Simulation summary

The Hf–vacancy complex (HfGe–VO) in hexagonal germanium dioxide (charge +1, spin 1/2, about C1 symmetry, nucleus: Ge with 3 O at 1.77 to 1.78 Å, with the most spin) was studied in DFT-HSE06 (remark: this charge is never the stable one), where its ⁷³Ge quadrupolar coupling constant equals -9.43 MHz, its asymmetry of the EFG tensor equals 0.61, its ∫(ρ↑ − ρ↓) dV over the atom's Voronoi cell equals 0.618 electrons, its l = 0 projected spin population in the atom's PAW sphere equals 0.186 electrons, its atomic p spin population ρ_p (PAW sphere) equals 0.189 electrons and its integrated d spin density inside the atomic PAW sphere equals 0.008 electrons.
Within DD-PBE0 on HSE06 geometries, the Ge–N complex (GeLa–NO) in hexagonal lanthanum oxide (charge +3, spin 1/2, on the O site with 4 La at a mean 2.39 Å, about C1 symmetry, nucleus: Ge with 3 O at 1.75 to 1.77 Å and 1 N at 1.91 Å, part of the defect, 1.91 Å from the atom with the most spin) is found to have a ⁷³Ge quadrupolar coupling constant of 31.2 MHz and a ∫(ρ↑ − ρ↓) dV over the atom's Voronoi cell of 0.001 electrons.
Within DFT-HSE06, the Fe–Ge complex (FeGa–GeGa) in wurtzite gallium nitride (charge 0, spin 2, about C1 symmetry, nucleus: Ge with 4 N at 1.83 to 1.89 Å, part of the defect, 3.22 Å from the atom with the most spin) is found to have a ⁷³Ge quadrupolar coupling constant of 18.7 MHz, an asymmetry of the EFG tensor of 0.21, a ∫(ρ↑ − ρ↓) dV over the atom's Voronoi cell of 0.004 electrons, an atomic p spin population ρ_p (PAW sphere) of 0.001 electrons and an integrated d spin density inside the atomic PAW sphere of 0.002 electrons.
The Ge–O complex (Ge_Zr–Oᵢ) in monoclinic zirconia (P2₁/c) (charge +1, spin 1/2, about C1 symmetry, nucleus: Ge with 6 O at 1.84 to 1.97 Å, part of the defect, 2.69 Å from the atom with the most spin) was studied in PBEsol on HSE06 geometries, where its ⁷³Ge quadrupolar coupling constant equals -11.2 MHz and its ∫(ρ↑ − ρ↓) dV over the atom's Voronoi cell equals -0.004 electrons.
Ge on Al's site next to interstitial H in wurtzite AlN (P63mc) (charge +1, spin 1/2, about Cs symmetry, nucleus: Ge with 4 N at 1.87 Å, part of the defect, 2.52 Å from the atom with the most spin) was studied in PBEsol on HSE06 geometries (remark: this charge is never the stable one), where its ⁷³Ge quadrupolar coupling constant equals -3.24 MHz and its ∫(ρ↑ − ρ↓) dV over the atom's Voronoi cell equals 0.002 electrons.